crystal, space group, system, functional, remark, result
elementary step COH* → CO* + H* at the Al/Co-terminated (110) surface of CoAl, -, -, harmonic transition-state theory on RPBE//rev-vdW-DF2, -, "lg(k_fwd/s⁻¹) at 200 °C 4.7; lg(k_fwd/s⁻¹) at 300 °C 6.3; lg(k_fwd/s⁻¹) at 400 °C 7.3; log10 of the reverse rate constant in s⁻¹ at 300 °C, per site at unit coverages -7.3"
Ti, P63/mmc, "vacancy-assisted Co migration, substituting for Ti, as a complex with a vacant Ti site", DFT-r2SCAN, this method missed its lab check on differences between solutes; a lower path may be missing, diffusion activation energy at the equilibrium vacancy concentration 2.98 eV; diffusion activation energy at constant vacancy concentration 0.64 eV
dissociation of adsorbed Al(CH3CH(CH3)O)Cl into adsorbed AlCl and CH3CH(CH3)O on Al-terminated Al3Ti(110), -, -, r2SCAN+rVV10//rev-vdW-DF2, this method puts whole depositions too far uphill, "reaction energy E_rxn, non-interacting separate adsorbates 0.58 eV"
beta-N4Si3, -, "V(Si) defect, -2 charge state, on the 3-fold coordinated N site (N–Si = 1.73 Å)", DFT-r2SCAN, such values missed their lab check, "ΔEB(N 1s) relative to the perfect crystal (initial state, mean of 2 atoms 3.2 Å from the defect centre) -0.91 eV; initial-state chemical shift of the nitrogen 1s binding energy for one atom 4.6 Å from the centre of the defect, referenced to the perfect lattice -1.32 eV; initial-state chemical shift of the nitrogen 1s binding energy for one atom 4.9 Å from the centre of the defect, referenced to the perfect lattice -1.11 eV"
otherwise H-saturated 4H-SiC(0001), -, "reaction C2H4(g) → C2H4* (addition to dangling bonds; one C atom bonds to each site) at two neighbouring top atoms (bare Si and bare Si), 0.98 nm² surface cell", rev-vdW-DF2//r2SCAN+rVV10, not checked against measurements; its electronic state is in doubt, energy change on going from the separated reactants to the product -3.80 eV
the reaction CH3* + O* → CH2* + OH* on Mo(321), -, -, harmonic transition-state theory on rev-vdW-DF2, this method missed its lab check on barriers, "log₁₀(k1/s⁻¹), forward step, per site with θ = 1 for each adsorbed reactant, T = 200 °C -1.2; log₁₀(k1/s⁻¹), forward step, per site with θ = 1 for each adsorbed reactant, T = 300 °C 1.2; log₁₀(k1/s⁻¹), forward step, per site with θ = 1 for each adsorbed reactant, T = 400 °C 3.0; log10 of the reverse rate constant in s⁻¹ at 300 °C, per site at unit coverages 7.0"
"TiO2 (anatase, 8 f.u. cell, 1 Si in place of Ti)", -, "P-42m film, (001) orientation, biaxial strain of +2%, a ≤ b along the ideal anatase axes", PBEsol on r2SCAN+rVV10 geometries, this method missed its lab check, a-axis high-frequency permittivity ε∞ 6.45; high-frequency relative permittivity ε∞ in the b direction 6.45; clamped-ion dielectric constant in the c direction 6.15
an isolated pair of neutral P and Sc atoms, -, "lowest electronic state found, classical scattering by the repulsive part of the potential, Sc striking P at rest, by laboratory energy", scalar-relativistic r2SCAN, not checked against measurements, nuclear stopping cross-section εn at an incident energy of 245 eV 385 eV Å²; nuclear stopping cross-section εn at an incident energy of 735 eV 676 eV Å²; nuclear stopping cross-section εn at an incident energy of 2451 eV 994 eV Å²; nuclear stopping cross-section εn at an incident energy of 7354 eV 1310 eV Å²
amorphous phase of In-Ga-Zn-O with 5:1:6 cation stoichiometry, -, "O atom (bonded to 1 In, 1 Ga and 1 Zn at 1.79 to 2.11 Å), quenched sample no. 2, free of defects", r2SCAN with semicore states, such values missed their lab check; a learned potential made the glass, ¹⁷O quadrupole coupling C_Q (eQV_zz/h) 3.19 MHz
gas-phase dissociative electron attachment e⁻ + MoCl5(SMe2) → MoCl4(SMe2)⁻ + Cl, -, -, PBE0-D3(BJ)//ωB97X-D3(BJ), not checked against measurements, "Eth (thermochemical, 0 K) -0.88 eV"
atomic chlorine adsorbed on Al-terminated RuAl(100), -, -, rev-vdW-DF2, -, ZPE change on adsorption 0.02 eV; total net Bader charge summed over the adsorbate atoms -0.87 e; ΔΦ (after minus before adsorption) at one adsorbate per 1.07 nm² 0.73 eV; highest adsorbate normal-mode frequency (harmonic approximation) 274 cm-1
a-SiO2 with OH:Si = 1:6 (Si36O75H6 cell), -, one Xe atom, rev-vdW-DF2 on r2SCAN+rVV10 geometries, not checked against measurements; the glass is a bond-switching model, "binding energy at the deepest site in the host (free gas as zero, negative if bound, median across 5 cells) -0.24 eV"
gaseous Zr(NCO)4⁺, -, "doublet, cation of: tetrakis(isocyanato)zirconium", ωB97X-D3(BJ), -, ZPE 1.416 eV
gaseous Ir(cod), -, "name: (1,5-cyclooctadiene)iridium", PBE0-D3(BJ)//ωB97X-D3(BJ), not checked against measurements, first vertical ionization energy 5.88 eV; adiabatic ionization potential 5.79 eV; VEA 0.34 eV; AEA 0.42 eV; vertical detachment energy (VDE) of the anion 0.47 eV
amorphous InGaZnO4 of low density (4.75 g/cm³), -, -, DFT-HSE06, a learned potential made the glass; not checked against measurements, mean conduction-band effective mass 0.329 m_e
bare tungsten(110), -, "reaction Hf(NMe2)4 → C8H23HfN4* + H* (by C-H scission; Hf(NMe2)4 = tetrakis(dimethylamido)hafnium) at a full inhibitor layer of pyrrole (bound by pyrrole → C4H4N* + ½ H2; 4.7 per nm²), less one molecule per cell,, 10 Pa gas pressure, 1.48 nm² cell", transition-state theory on rev-vdW-DF2//r2SCAN+rVV10, not checked against measurements; with estimated vibrations, log10 of the rate constant from the adsorbed state in s⁻¹ at 250 °C 3.0
Ge-I, -, "P(i) defect, in the energetically most favorable arrangement on its migration route", DFT-r2SCAN, a rival form or path lies close; this method missed its lab check, "lowest eigenvalue of the elastic dipole tensor in charge state +1, with the Fermi level at the VBM (positive for lattice expansion) 7.3 eV; second-largest principal value of the elastic dipole tensor Pij at q = +1 with the Fermi level at the valence band edge (positive sign for expansion) 10.0 eV; highest principal component of the elastic dipole tensor, P_max (charge state +1, Fermi level at the valence band maximum, positive for expansion of the host) 18.9 eV"
an O vacancy near the interface of amorphous Al2O3 on amorphous SiO2, -, "5.2 Å into the amorphous Al2O3 from interface 1, at a site bonded to 4 Al", DFT-r2SCAN, one site in one model; one charge is only metastable; the glass itself may hold the carrier; the same calculation in HSE06 missed its lab check, (0/-1) charge transition level above the a-Al2O3 VBM 4.41 eV
C2H6(ads) → 2 CH3(ads) on NbSi2(10-12) with Si termination, -, -, optB88-vdW//rev-vdW-DF2, not checked against measurements, "reaction energy E_rxn, non-interacting separate adsorbates -0.57 eV"
isolated system of one neutral selenium atom and one neutral palladium atom, -, "lowest-energy state found, with respect to the isolated atoms", scalar-relativistic LDA, not checked against measurements, two-body interaction energy at 1.4 Å separation 21.69 eV; two-body interaction energy at 1.5 Å separation 11.67 eV; two-body interaction energy at 1.6 Å separation 5.318 eV; two-body interaction energy at 1.8 Å separation -1.135 eV; two-body interaction energy at 2 Å separation -3.361 eV
"(3-dimethylaminopropyl)dimethylindium adsorbed on hydroxylated wurtzite ZnO(10-10), with 3.0 terminal OH, 3.0 bridging OH and 3.0 H2O per nm²", -, "coverage 0.75 per nm², intact", ωB97M-V//r2SCAN+rVV10, not checked against measurements, adsorbate binding energy Eb (more negative = stronger binding) -0.83 eV
rutile TiO2 with 1 La_Ti and 1 Li_i per 8-f.u. cell, -, "most stable configuration found, cell and ions fully relaxed, P1 symmetry, ideal rutile axes (a ≤ b)", r2SCAN+rVV10, not checked against measurements; the rutile cell is partly reconstructed; undoped rutile TiO2 comes out much too soft; includes local shifts around the defects, mean polar off-centring of titanium along the a axis 0.059 Å; avg. Ti polar shift ∥ b 0.088 Å; average polar shift of Ti in the c direction 0.035 Å
model 2 of the SiO2/Si(001) interface, -, O atom (bonded to 2 Si at 1.64 to 1.66 Å with an angle of 137°; 2.9 Å from the defect's centre; 1.2 Å into the amorphous SiO2 from the interface) at a regular Si-Si bond with added NH (charge 0; 1.4 Å into the Si from the interface) in a stack, DFT-HSE06, one small model of the interface, net charge on O from ground-state IAO population analysis -0.90 e
Si3H8 on TaSi2(10-12) with Si termination and an Cl precoverage of 9.2 per nm², -, surface cell area 1.53 nm², RPBE//rev-vdW-DF2, "may include a further rebuilding of the surface; the layer is metastable; a rough estimate, and no saddle; the path's top lies elsewhere", penetration energy of the molecule through the preadsorbed layer vs. gas phase 3.53 eV
Hf dopant on the Al sublattice at the (21-30)-plane 180° domain wall in wurtzite AlN, -, "+4% biaxial basal-plane strain, IDB* whose step shifts kinks spaced 2½ cells apart, defect in charge state +1, 83 Å² of boundary per defect", LDA on r2SCAN+rVV10 geometries, "not checked against measurements; uncorrected for its images' field, which can attract the wall", "Ea for the wall step through the defect, easier direction 0.388 eV; activation energy of the single wall step that crosses the defect, taken in the harder direction 0.393 eV; overall activation energy for the domain wall to cross the defect, easier direction 0.745 eV; maximum cumulative energy rise as the domain wall passes the defect, harder direction 0.759 eV"
w-AlN, -, "Cl(N) defect, charge -1, spin 1/2, about Cs symmetry, nucleus: Al with 3 N at 1.89 to 1.99 Å and 1 Cl at 2.31 Å, with the most spin", r2SCAN on HSE06 geometries, the isotropic part lacks core polarization, isotropic component of the aluminum-27 hyperfine interaction 108 MHz; ²⁷Al dipolar hyperfine coupling b (A∥ = a_iso + 2b) 10.6 MHz
the Σ33 (714)[11-2] symmetric tilt grain boundary in diamond-cubic Si, -, -, DFT-r2SCAN, not checked against measurements; may depend on the cell's size, interfacial work of separation 2.76 J/m2
gas-phase dissociation Ta(NtBu)H → TaH + NtBu, -, -, PBE0-D3(BJ)//ωB97X-D3(BJ), not checked against measurements; a ground state's spin is unsure; lacks the spin-orbit correction, D_0 6.23 eV
amorphous phase of In-Ga-Zn-O with 4:1:1 cation stoichiometry, -, "O atom (of a hydroxyl; neighbours In at 2.18 Å (which has 6 O), In at 2.21 Å (6 O); H at 0.980 Å; 0.98 Å from the defect) at interstitial H (charge -1; as a hydroxyl; nearest metals In at 2.3 Å, Zn at 2.4 Å, In at 2.6 Å, In at 2.7 Å and In at 3.4 Å)", LAK ΔSCF on r2SCAN geometries, "a learned potential made the glass; it may ionize in a larger cell; metals trap two of the electrons, and in HSE06 such forms are almost never as stable as charge +1; includes a lasting rearrangement of the glass; without the cell's charged background, about 0.2 eV higher per unit of positive charge", O 1s binding energy relative to the average for oxygen in the defect-free film 1.00 eV
gaseous WO(SiCl2F)F3, -, -, ωB97X-D3(BJ), -, dipole moment 0.57 D
Σ5 (001) twist grain boundary in fcc Cu, -, -, r2SCAN + Landauer transport, this method missed its lab check, "area-specific resistance 0.158 fΩ m²; electron reflection coefficient R (mean) 14.9 %; area-normalised Landauer conductance, G/A 0.9424 ×10¹⁵ S/m²"
gas-phase reaction MoBr5 + NH3 → MoBr4(NH2) + HBr, -, -, r2SCAN-D4//PBE0-D3(BJ), not checked against measurements; the barrier from the reactants' complex may be much higher, "enthalpy of activation at 298 K (one step, relative to separated reactants) 19.2 kJ/mol"